RPBE//r2SCAN+rVV10 run on mono-H-terminated Ge(100)-(2×1) (one H bonded to each dimer atom), etch step Br(g) → Br (on its neighbour Ge), with none of the surface's bonds parted (the first reaction of Br• near the Ge-Ge back bond of (*Ge)GeBr3; once the site has reacted with 2 HBr), 1.28 nm² supercell (remark: not checked against measurements; its electronic state is in doubt; without the halogen atom's spin-orbit coupling) finished: reaction energy (from the separated reactants to the product) = -0.38 eV
r2SCAN+rVV10//rev-vdW-DF2 run on cyclo[C(O)CHCHCHCHCH]* → cyclo[CCHCHCHCHCH]* + O* on Rh(100) (remark: not checked against measurements) finished: reaction energy (each species adsorbed separately) = 0.64 eV
RPBE//rev-vdW-DF2 run on reaction Al(C2H5)2(Cp)* → Al(C2H5)(Cp)* + C2H5* on Al/Cu-terminated θ-CuAl2(101) (remark: this method puts whole depositions too far uphill) finished: reaction energy (each species adsorbed separately) = -0.22 eV
r2SCAN+rVV10//rev-vdW-DF2 run on the reaction Hf(NH3)F4* → HfF4* + NH3* on Hf/N-terminated HfN(100) (remark: this method puts whole depositions too far uphill) finished: reaction energy (each species adsorbed separately) = 0.06 eV
optB88-vdW//rev-vdW-DF2 run on elementary step CH3CH2I* → CH3CHI* + H* on the Ru(0001) surface precovered by 1.9 chd nm⁻², 1.59 nm² cell, chd: 1,3-cyclohexadiene (remark: not checked against measurements; an adsorbed state may be short-lived) finished: reaction energy (each species adsorbed separately) = 1.59 eV
r2SCAN+rVV10//rev-vdW-DF2 run on reaction Ru(dmbd)* → Ru* + dmbd* on Al/Ru-terminated RuAl(110), dmbd: 2,3-dimethylbutadiene (remark: this method puts whole depositions too far uphill; the slab's lower magnetic state isn't used) finished: reaction energy (each species adsorbed separately) = 0.24 eV
rev-vdW-DF2 run on reaction Ir(Cp)* → Ir* + (Cp)* on Ir(111) precovered with 3.9 N per nm², supercell area of 1.03 nm² (remark: this method puts whole depositions too far uphill) finished: reaction energy (each species adsorbed separately) = 1.23 eV
r2SCAN+rVV10//rev-vdW-DF2 run on reaction Al(MeCp)Cl* → AlCl* + (MeCp)* on Al-terminated D023-ZrAl3(110) (remark: this method puts whole depositions too far uphill) finished: reaction energy (each species adsorbed separately) = 0.22 eV
r2SCAN+rVV10 run on SiO2(0001) (α-quartz, bare, siloxane termination), reaction H2O → OH* + H* (dissociative adsorption), cell area 1.44 nm² (remark: not checked against measurements) finished: reaction energy (from the separated reactants to the product, at the best site found) = -0.70 eV
RPBE//rev-vdW-DF2 run on the reaction PF* → F* + P* on Co/Si-terminated CoSi2(110) (remark: not checked against measurements) finished: reaction energy (each species adsorbed separately) = -1.27 eV
r2SCAN+rVV10//rev-vdW-DF2 run on the reaction CH3CH2OH* → CH3CH2O* + H* on Mo(110) precovered with 2.3 (Cp) per nm², 1.75 nm² cell (remark: not checked against measurements) finished: reaction energy (each species adsorbed separately) = -1.71 eV
PBE0-D3(BJ) on r2SCAN+rVV10 geometries run on a-GeS2, reaction Ge-S + HCl → Ge-Cl + H-S of one molecule with one Ge-S bond, local geometry of one site selected for a low transition state: Ge–S 2.35 Å, Ge–S–Ge 83°, 2 S nearest neighbours at the attacked Ge, 2 Ge at the leaving S (remark: the same calculation in r2SCAN+rVV10 missed its lab check on reaction energies; a learned potential made the glass; the attacked bond doesn't fully break) finished: reaction energy (from the free gas and the empty glass, negative if favourable) = -0.73 eV
optB88-vdW//rev-vdW-DF2 run on reaction Hf(CH3)2Cp2* → Hf(CH2)(CH3)Cp2* + H* on Si-terminated HfSi(210) (axes b < c < a) (remark: this method puts whole depositions too far uphill) finished: reaction energy (each species adsorbed separately) = -0.26 eV
optB88-vdW//rev-vdW-DF2 run on reaction Cu(P(CH3)3)(Cp)* → Cu(Cp)* + P(CH3)3* on Al/Cu-terminated η2-CuAl(001) (axes b < c < a) (remark: this method puts whole depositions too far uphill) finished: reaction energy (each species adsorbed separately) = -0.48 eV
rev-vdW-DF2 run on elementary step Ni(CO)3* + * → Ni(CO)2* + CO* on Al-terminated NiAl(100) (remark: this method puts whole depositions too far uphill) finished: reaction energy (each species adsorbed separately) = -1.46 eV
optB88-vdW//rev-vdW-DF2 run on the reaction AlClI2* → AlI2* + Cl* on Al-terminated Ni2Al3(10-11) (remark: this method puts whole depositions too far uphill) finished: reaction energy (each species adsorbed separately) = 0.08 eV
HSE06-D3(BJ)//r2SCAN+rVV10 run on hydroxylated α-Al2O3(0001) (5.1 nm⁻² terminal OH, 5.1 nm⁻² bridging OH), etch step *Al + *OH + HI(g) → *Al-I + H2O(g) (HI turning OH into H2O), cell area 1.37 nm² (remark: not checked against measurements) finished: reaction energy (from the separated reactants to the separated products) = -0.49 eV, reaction energy (from the separated reactants to the adsorbed products, before desorption) = -1.21 eV, desorption energy of the gaseous product = 0.72 eV
r2SCAN+rVV10 run on bare monoclinic WO3(001), reaction H2 → H* + H* (dissociative adsorption), 1.08 nm² cell (remark: not checked against measurements; charge probably enters the slab's conduction band, so it's sensitive to the k-mesh and method) finished: reaction energy (from the separated reactants to the product, at the best site found) = -0.45 eV
RPBE//rev-vdW-DF2 run on the reaction Si3H8* → SiH3SiH2* + SiH3* on Si-terminated NbSi2(10-12) precovered with 7.8 CH3O per nm², 1.53 nm² cell (remark: not checked against measurements; the surface itself rearranges; an adsorbed state may be short-lived; it may split as it lands; the layer rearranges into a higher form than its reference, and a lower one may exist) finished: reaction energy (each species adsorbed separately) = 2.40 eV